With r2SCAN ΔSCF on r2SCAN+rVV10 geometries, we obtain for a surface Co atom (bonded to 9 Co, and to Al of the adsorbate; 0.2 Å below the adsorbate-free surface's top heavy atom) beside intact adsorbed AlCl3 on bare Co(0001) (coverage 1.19 per nm²) (remark: its lab check passed, but had no case like this; at best metastable, as a reacted form is lower; about the mean of a spin-split line) a Co 2p3/2 binding energy shift relative to the substrate peak of -0.09 eV, an initial-state Co 2p3/2 chemical shift referenced to the substrate signal of -0.26 eV and a screening component of the substrate-referenced cobalt 2p3/2 binding-energy shift of 0.17 eV.